1. Ta$_2$ZnAl$_3$ (P6$_3$/mmc): r²SCAN partial DOS of Ta 5d states at E$_F$ per eV and Ta atom 0.62, partial DOS of Zn 3d states at E$_F$ per eV and Zn atom 0.010, partial DOS of Al 3p states at E$_F$ per eV and Al atom 0.11
2. Y$_3$CuAl$_3$Sn$_2$ (P-62m), 119Sn Mössbauer parameters: r²SCAN Sn Mössbauer isomer shift with respect to CaSnO$_3$ or SnO$_2$ 1.81 mm/s, quadrupolar splitting for Sn 1.22 mm/s, EFG V$_{zz}$ (Sn) -14.7 ×10²¹ V/m², EFG asymmetry parameter η at the Sn site 0.00
3. YAuGeTe$_3$ (P2$_1$/m): r2SCAN+rVV10 shifted to the HSE06 gap calculated E$_{onset}$ − E$_g$ 0.18 eV, photon energy at which the direct absorption coefficient reaches 10 μm⁻¹ 1.70 eV, optical absorption coefficient for vertical transitions at a wavelength of 589 nm 32 per μm, maximum theoretical PV efficiency for a 0.5-micrometer-thick absorber (direct absorption only) 24.1 %
4. Ca4Pd2Ag (Cm): r²SCAN volume per atom 27.4 Å³ per atom
5. CaAg(SeO$_3$)$_2$ (C2/c): r²SCAN elastic stiffness C11 56.5 GPa, elastic stiffness C12 28.9 GPa, elastic stiffness C13 30.6 GPa, elastic stiffness C22 111 GPa, elastic stiffness C23 58.9 GPa, elastic stiffness C33 95.2 GPa
6. La2Ir4CuSi3 (P-4m2): r²SCAN partial DOS of La 5d states at E$_F$ per eV and La atom 0.68, partial DOS of La 4f states at E$_F$ per eV and La atom 0.092, partial DOS of Ir 5d states at E$_F$ per eV and Ir atom 0.39, partial DOS of Cu 3d states at E$_F$ per eV and Cu atom 0.19, partial DOS of Si 3p states at E$_F$ per eV and Si atom 0.42
7. Sc$_2$BiP (R-3m): r²SCAN CIE L* 71, CIE 1976 a* coordinate 0.00, CIELAB b* -6, chroma in the CIE L*a*b* colour space 6
8. pseudobrookite Fe$_2$TiO$_5$: r2SCAN+U nearest-neighbour Ti–O distance 1.85 Å, nearest-neighbour Fe–O distance 1.93 Å